Calculated properties

compound  space group  case  functional  remark  result
trigonal ZrHf2O6  P-3m1  -  PBEsol  -  orientationally averaged effective hole mass (harmonic average) 0.707 m_0
GeZr2O6  C222  -  PBE  doubtful  orientationally averaged effective hole mass (harmonic average) 3.269 m_0
tetragonal TiHfSi2O8  I-4m2  +2.4% biaxial strain in the (001) plane  PBEsol  -  orientationally averaged effective hole mass (harmonic average) 2.133 m_0
monoclinic GeSi2N4  P2_1/m  -1% biaxial strain in the (001) plane  GFN1-xTB (tight binding)  -  orientationally averaged effective hole mass (harmonic average) 2.132 m_0; elastic strain energy 2.239 meV per atom; average in-plane normal stress (+ tensile, − compressive) -3.077 GPa